With PET-OMat-S (machine-learned potential), we obtain for In5Al3N8 (space group P3m1) (-1.6% biaxial strain in the (0001) plane) a volume of 13.6 Å³/atom.

Experimentally, AgInO2 (R-3m) has a band gap of 2.0 eV. With r2SCAN+D4, we obtain for delafossite AgInO2 a theoretical band gap of 0.73 eV.

Calculations on Cd4S2SeTe (space group C2/m) with MACE-MPA-0 (machine-learned potential) yield a volume of 23.5 Å³/atom.

With PBEsol, we obtain for VNbAs2Cl2 (space group P2/m) (+1% biaxial strain in the (010) plane) a longest distance from Cl to its first shell of neighbours of 2.493 Å and a strain normal to the (010) plane of -0.676 %.

With PBEsol, we obtain for Rb4PtPd (space group R-3m) (on the lattice of K4PtPd) a mean distance to the nearest neighbour of 3.256 Å and a mean distance from the Rb site to its first shell of neighbours of 3.485 Å.

With revPBE, we obtain for HfZr3S8 (space group Pmm2) a hole mass (harmonic mean over directions) of 0.406 m_e.

Calculations on YScIn2N4 (space group Pmm2) with PBE yield a static permittivity of 66.2.

Calculations on Ta2Ni3Ga (space group P63/mmc) with PBE yield a net moment of 0.00 μB/atom.

With PBEsol, we obtain for LiSi2 (space group P-3m1) (remark: without LO-TO splitting) a top optical phonon of 483 cm-1.

Calculations on w-InN (+1.5% biaxial strain in the (10-10) plane, other dimensions held) with PET-OMat-S (machine-learned potential) yield a lowest optical phonon at the zone centre (negative if imaginary) of 85.68 cm⁻¹.

With PBE, we obtain for HfZr2CN2 (space group I4mm) (+2.4% biaxial strain in the (001) plane, other dimensions held) a density of states within about 0.2 eV of the Fermi level of 0.287 states/eV per atom, an energy relative to the unstrained cell of 25.49 meV/atom and a mean in-plane stress, positive in tension of 12.98 GPa.

With PET-OMat-S (machine-learned potential), we obtain for GaAl2PAs2 (space group Cm) a shear modulus (Hill average) of 41.72 GPa, a Young's modulus (Hill average) of 104.2 GPa, a Poisson's ratio (Hill average) of 0.249, a Vickers hardness (empirical estimate) of 6.299 GPa, a longitudinal speed of sound in a polycrystal of 5.794 km/s and a transverse speed of sound in a polycrystal of 3.348 km/s.

Calculations on PtSTe (space group P-6m2) with PBE+D3(BJ) yield a density of 9.584 g/cm³, a mean distance to the nearest neighbour of 2.594 Å, a lattice constant a of 3.589 Å, a lattice constant c of 11.02 Å and a mean distance from the Pt site to its 6 nearest neighbours of 2.594 Å.

With rev-vdW-DF2, we obtain for GeBi2Sb2Te7 (space group P3m1) (-2.4% biaxial strain in the (0001) plane, other dimensions held) a theoretical band gap of 0.18 eV.

Calculations on Mo2S2SeTe (space group P3m1) with PBE+D3(BJ) yield a mean electron mass of 0.61 m_e.

With PBE, we obtain for InGa3P4 (space group R3m) a mean electron mass of 0.09 m_e.